Computed values

* SrRh2B2 (space group Fddd): DFT (r2SCAN) intrinsic resistivity at 300 K 37.1 μΩ-cm
* Mg3PtAl3Si2 (space group P-62m): DFT (PBEsol) intrinsic resistivity at 300 K 11.4 μΩ-cm
* AuNiSb (space group F-43m): DFT (PBEsol) intrinsic resistivity at 300 K 11.8 μΩ-cm
* Ru3Ni (space group P-6m2): DFT (r2SCAN) intrinsic resistivity at 300 K 11.1 μΩ-cm
* Ba2AuCu (space group P4/mmm): DFT (r2SCAN) intrinsic resistivity at 300 K 28.9 μΩ-cm
* TiPdSi2 (space group Pmn21): DFT (r2SCAN) intrinsic resistivity at 300 K 109.9 μΩ-cm
* Hf2CN (space group Pmma), on the lattice of Nb2CN: DFT (r2SCAN) intrinsic resistivity at 300 K 19.6 μΩ-cm
* YCu2P2 (space group P-3m1): DFT (PBEsol) intrinsic resistivity at 300 K 13.2 μΩ-cm
* Sc2Cd2C (space group R-3m): DFT (PBEsol) intrinsic resistivity at 300 K 27.3 μΩ-cm
* Ta2MoSi (space group P42/mmc): DFT (PBEsol) intrinsic resistivity at 300 K 45.4 μΩ-cm
* NbV2Pd3 (space group P4/mmm): DFT (r2SCAN) intrinsic resistivity at 300 K 22.1 μΩ-cm
* Nb5In (space group P4/mmm): DFT (PBEsol) intrinsic resistivity at 300 K 25.1 μΩ-cm
* Cu2Ni (space group Cmcm): DFT (PBEsol) intrinsic resistivity at 300 K 2.6 μΩ-cm
* Hf3TaC2N2 (space group P4/mmm), on the lattice of Hf3ZrC2N2: DFT (PBEsol) intrinsic resistivity at 300 K 25.9 μΩ-cm
* Ta2Ti2VN5 (space group P-6m2): DFT (PBEsol) intrinsic resistivity at 300 K 49.0 μΩ-cm
* Ti2Si3 (space group P63/mmc): DFT (PBEsol) intrinsic resistivity at 300 K 50.8 μΩ-cm